DFT results

compound; space group; system; theory; remark; result
Cd7ZnS8; Imm2; neutral V_Cd (site 4 of 4), 32-atom cell, from the pure elements; MACE-MPA-0 (machine-learned potential); -; E_f 2.16 eV
V2MoAu; P4/nmm; (100) face, 9.2 Å film; HSE03; -; calculated Eg 0.00 eV
BaAu2Al3; C2/m; (110) face, 4.2 Å film; GGA-PBEsol; -; density of electronic states g(E) within roughly 0.2 eV on either side of the Fermi level 0.404 states/eV per atom
Sr3Nb2O8; R-3m; -; HSE06; -; average volume per atom 15.8 Å3/atom
Zr2TiRh3; Immm; (001) face, 7.3 Å film; r²SCAN; -; density of electronic states g(E) within roughly 0.2 eV on either side of the Fermi level 0.629 states/eV per atom
Sn5CdSe6; C2/m; -; optB88-vdW; -; calculated Eg 0.16 eV
TiIrGe; Pnma; (001) surface, 11.0 Å film; r²SCAN; -; work function 4.26 eV
HfSeTe; Pm; sheet, 1 layer; LDA; doubtful: it includes the strain energy of another functional's geometry; formation energy from the elements -1.00 eV per atom
SrPt2B; P3212; N_B, 1 in 9; HSE06; -; ΔE_sub 1.66 eV
Pd5CuGa6; Cmmm; (010) surface, 13.0 Å film; HISS; doubtful: it includes the strain energy of another functional's geometry; surface energy γ 0.95 J/m2
CsTl2NbTe4; I-42m; -; GGA-PBEsol; -; average electron effective mass 0.82 mₑ
Mg2Sc2Pt3; R-3m; (10-11) face, 11.6 Å film; r²SCAN; -; work function 2.94 eV
MnP-type IrSi; -; -; HSE06; -; density of electronic states g(E) within roughly 0.2 eV on either side of the Fermi level 0.286 states/eV per atom
chalcopyrite CdGeAs2; -; vanadium-for-germanium substitution, 1 in 8; GGA-PBEsol; -; calculated E_gap (HOMO-LUMO) 0.000 eV
BaSr; -; (10-10) film, about 11 Å thick, with Ca for the outermost Ba; HSE06; -; work function 2.63 eV
Ga2Sn2Bi; P4/mbm; -; r²SCAN; -; density of electronic states g(E) within roughly 0.2 eV on either side of the Fermi level 0.463 states/eV per atom
La3Sb2S; P-3m1; neutral S_Sb, 24-atom cell, from the pure elements; HSE06; doubtful: it includes the strain energy of another functional's geometry; E_f -1.28 eV
Mn2Au4Pd3; C2/m; -; GGA-PBEsol; not the ground state; formation energy from the elements -0.15 eV per atom
CaCo2As2; P4/nmm; (100) face, 8.1 Å film; optPBE-vdW; -; work function 4.12 eV
In2S2Se; C2/c; (001) face, 11.9 Å film; LDA; -; electron affinity (EA) 5.43 eV
Li3Ta2NbCo3Al3; Imm2; -; r2SCAN+rVV10; -; formation energy from the elements -0.30 eV per atom
Ta3NbTi2C6; P3m1; neutral Ti vacancy (site 1 of 2), 48-atom cell, from the pure elements; PET-OMAD-S (machine-learned potential); -; E_f 6.93 eV
L12 MnPt3; -; Ta_Mn, 1 in 8; HSE06; doubtful; ΔE_sub -1.79 eV
VMo; Pm-3m; (110) surface, 12.9 Å film; GGA-PBEsol; -; density of electronic states g(E) within roughly 0.2 eV on either side of the Fermi level 0.879 states/eV per atom